FeB-type LaSi (Pnma), (010) surface, 7.9 Å film / DFT-PBEsol / work function: 2.9 eV
rutile-type IrO₂(100) surface, slab thickness = 9.1 Å / r2SCAN+rVV10 / work function: 6.1 eV
PdAuSn₈(100) surface (C222), slab thickness = 9.9 Å / DFT-PBE / work function: 4.2 eV
CuAlPBr (R3m), sheet, 1 layer / rev-vdW-DF2 (remark: doubtful) / work function: 4.6 eV
NiAs-type NiSe(101̄0) surface, slab thickness = 9.5 Å / BLYP / work function: 4.9 eV
AuInSn(101̄1) surface (R3̄m), slab thickness = 8.0 Å / PBE+D3 / work function: 4.1 eV
L10 AuCu (P4/mmm), (110) surface, 6.1 Å film / DFT (LDA) / work function: 5.3 eV
RhAl₃(110) surface (P4/mmm), slab thickness = 10.1 Å / DFT (LDA) / work function: 4.7 eV